Calculated properties

## SnPb3S4 (space group Pm-3m)
MACE-MPA-0 (machine-learned potential) results
formation energy: -0.5 eV/atom

## BaSr2CdGe4Si (space group Cm)
DFT (PBEsol) results
formation energy: -0.4 eV/atom

## TaPtS3Se (space group Pm), sheet, layer count 1
PBE+D3(BJ) results
formation energy: -0.6 eV/atom

## lead selenide (PbSe) (space group Cmcm), sheet, layer count 1
rev-vdW-DF2 results
formation energy: -0.4 eV/atom

## InGa2AlAs3N (space group Cm)
DFT-LDA results
remark: doubtful: it includes the strain energy of another functional's geometry
formation energy: -0.3 eV/atom

## Ga2BAs3 (space group P3m1)
r2SCAN meta-GGA results
formation energy: -0.2 eV/atom

## Y4AlGaN6 (space group R3)
DFT (PBEsol) results
formation energy: -1.3 eV/atom

## Pb4Si4C5Ge3 (space group Pm)
r2SCAN+SOC results
remark: doubtful: it includes the strain energy of another functional's geometry
formation energy: 0.7 eV/atom

## In2AlNP2 (space group P3m1)
DFT-LDA results
remark: doubtful: it includes the strain energy of another functional's geometry
formation energy: -0.2 eV/atom

## Y2ScAlN4 (space group R3m)
DFT (PBE) results
formation energy: -1.5 eV/atom

## Ba4S3O (space group Pm-3m)
MACE-MPA-0 (machine-learned potential) results
formation energy: -2.1 eV/atom

## tetrataenite (NiFe)
DFT (PBE) results
remark: doubtful: it includes the strain energy of another functional's geometry
formation energy: 0.0 eV/atom